Computed values

HSE06+D3 run on AsSe₂ in C2/m, monoclinic finished: atomic volume = 26 Å^3/atom
HSE06 run on Ti₄AuZnC₂ (titanium gold zinc carbide) in P-6m2, hexagonal, (11-20) surface plane, 6.1 Å film finished: theoretical Eg = 0.0 eV
HSE06 run on Rb₂PdF₃Cl(110) surface in Amm2, orthorhombic, 8.9 Å film finished: CBM depth below vacuum = 2.4 eV
HSE06 run on Rb₂NaAs (rubidium sodium arsenide) in P6₃/mmc, hexagonal, (10-10) surface plane, 9.3 Å film finished: mean nearest-neighbour distance = 3.061 angstrom, geometric slab thickness excluding atomic radii = 9.009 angstrom, smallest interatomic separation = 2.726 angstrom